- amorphous In-Ga-Zn oxide (In:Ga:Zn = 4:1:1), hydroxyl's H at interstitial H (charge -1; with two electrons trapped on metals): LAK on r2SCAN geometries (remark: such values missed their lab check, which had only other elements; a learned potential made the glass; some sites may ionize in a larger cell; some sites aren't minima in HSE06; most sites include a lasting rearrangement of the glass; most sites are probably less stable than at charge +1) absolute ²H quadrupole coupling constant C_Q, averaged over 30 sites 0.241 MHz, magnitude of the ²H NQCC C_Q, lowest of 30 sites 0.134 MHz, upper end of the range of ²H C_Q magnitudes at 30 sites 0.299 MHz, 1σ variation over 30 sites in the unsigned ²H NMR quadrupolar coupling C_Q 0.049 MHz, site-averaged ²H quadrupolar coupling magnitude abs(C_Q) over 7 sites with the host O bonded to 2 In 0.221 MHz, ²H nuclear quadrupole coupling constant C_Q for H on O coordinated to 2 In and 1 Zn (mean absolute value, 7 sites) 0.242 MHz
- a-InGaZnO (In:Ga:Zn = 2:1:1), H on metal at an O vacancy holding one H (charge -1; with two electrons trapped on metals): LAK on r2SCAN geometries (remark: such values missed their lab check, which had only other elements; a learned potential made the glass; most sites may ionize in a larger cell; some sites aren't minima in HSE06; some sites include a lasting rearrangement of the glass; most sites are probably less stable than at charge +1) absolute ²H quadrupole coupling constant C_Q, averaged over 34 sites 0.062 MHz, magnitude of the ²H NQCC C_Q, lowest of 34 sites 0.026 MHz, upper end of the range of ²H C_Q magnitudes at 34 sites 0.096 MHz, 1σ variation over 34 sites in the unsigned ²H NMR quadrupolar coupling C_Q 0.019 MHz, mean magnitude of the nuclear quadrupole coupling constant C_Q of ²H over the 3 sites bonded to 1 In 0.058 MHz, mean magnitude of the nuclear quadrupole coupling constant C_Q of ²H over the 5 sites bonded to 2 In 0.054 MHz
- a-In-Zn-O (cation ratio In:Zn = 2:1), H on metal at an O vacancy holding one H (charge -1; with two electrons trapped on metals): HSE06 on r2SCAN geometries (remark: such values missed their lab check, which had only other elements; a learned potential made the glass; most sites may ionize in a larger cell; some sites aren't minima in HSE06; some sites include a lasting rearrangement of the glass; most sites are probably less stable than at charge +1) absolute ²H quadrupole coupling constant C_Q, averaged over 22 sites 0.050 MHz, magnitude of the ²H NQCC C_Q, lowest of 22 sites 0.027 MHz, upper end of the range of ²H C_Q magnitudes at 22 sites 0.080 MHz, 1σ variation over 22 sites in the unsigned ²H NMR quadrupolar coupling C_Q 0.013 MHz, mean magnitude of the nuclear quadrupole coupling constant C_Q of ²H over the 11 sites bonded to 2 In 0.052 MHz, average of abs(C_Q) for hydrogen-2 over the 5 sites where it is bound to 1 In and 1 Zn 0.045 MHz
- a-InGaZnO (In:Ga:Zn = 1:3:2), H on metal at an O vacancy holding two H (charge 0): LAK on r2SCAN geometries (remark: such values missed their lab check, which had only other elements; a learned potential made the glass; some sites aren't minima in HSE06; some sites include a lasting rearrangement of the glass) absolute ²H quadrupole coupling constant C_Q, averaged over 16 sites 0.074 MHz, magnitude of the ²H NQCC C_Q, lowest of 16 sites 0.040 MHz, upper end of the range of ²H C_Q magnitudes at 16 sites 0.101 MHz, 1σ variation over 16 sites in the unsigned ²H NMR quadrupolar coupling C_Q 0.018 MHz